Computed values

HSE06 predicts that the point defect Zn_Ge in ordered GeSe₀.₇₅S₀.₂₅ (space group P-1, triclinic) (an ordered alloy, on the 2i site with 1 S + 2 Se neighbours at a mean 2.53 Å) (remark: a charge may not be stable) has a most positive stable charge of 0.00 e and a lowest stable net charge of -2 e.

HSE06 gives the point defect Agᵢ in rhombohedral MoS₂ (remark: a lower state may be missing; this method missed its lab check) a most positive stable charge of 1 e and a lowest stable net charge of 0.00 e.

HSE06 gives Li on La's site in rhombohedral LaAlO3 (space group R-3c) (remark: a further charge may be stable) a most positive stable charge of 0.00 e and a lowest stable net charge of -2 e.

HSE06 predicts that the point defect Fᵢ in zircon-type ZrSiO₄ (remark: a lower state may be missing; the guest may have taken a host atom's site; a further charge may be stable; this method missed its lab check) has a most positive stable charge of 1 e.

r2SCAN with HSE06 band edges gives Si on In's site in InAlP2 (space group P-4m2) (remark: this method missed its lab check) a most positive stable charge of 1 e and a lowest stable net charge of 0.00 e.

HSE06 gives the point defect Li_Ga in ordered Ga₀.₂₅Al₀.₇₅P (space group P-43m, cubic) (an ordered alloy) (remark: a charge may not be stable) a most positive stable charge of 4 e.

HSE06 predicts that the point defect Naᵢ in zinc-blende CdTe (space group F-43m, cubic) (remark: a lower state may be missing; this method missed its lab check) has a most positive stable charge of 1 e and a lowest stable net charge of 0.00 e.

DD-RSH-CAM predicts that the point defect Pd_Ba in tetragonal BaTiO₃ (remark: the perfect host is probably unstable at 0 K) has a most positive stable charge of 2 e and a lowest stable net charge of -2 e.

DD-RSH-CAM predicts that interstitial Li in HfZrO4 (space group Cmmm) (remark: the carriers may be the host's own; a lower state may be missing; a further charge may be stable; this method missed its lab check) has a most positive stable charge of 1 e and a lowest stable net charge of 0.00 e.

r2SCAN+rVV10 with HSE06 band edges gives the point defect Nb_Pb in galena (PbS) (remark: a further charge may be stable; this method missed its lab check) a most positive stable charge of 3 e and a lowest stable net charge of 0.00 e.

r2SCAN with HSE06 band edges predicts that the point defect Se_P in c-BP (remark: a further charge may be stable; this method missed its lab check) has a most positive stable charge of 1 e and a lowest stable net charge of 0.00 e.

DD-RSH-CAM gives the point defect Pd_In in ordered In₀.₂₅Al₀.₇₅P (space group P-43m, cubic) (an ordered alloy) (remark: a charge may not be stable) a most positive stable charge of 2 e.